NiCu2Au2 (space group C2/m) by r²SCAN -> calculated energy gap 0.00 eV